DFT results

crystal & space group & case & method & remark & effective mass of electrons [m_0] \\
\hline
NiCl2 & P63mc & - & MS2 & doubtful & 1.54 \\
In4Se3S & P2/m & sheet, 2 layers & vdW-DF2 & - & 0.17 \\
CdHgZnS$_{3}$ & C2 & - & DFT-r2SCAN & - & 0.22 \\
CuTa$_{2}$O$_{6}$ & Imm2 & - & r2SCAN+D3(BJ)-ATM & - & 2.21 \\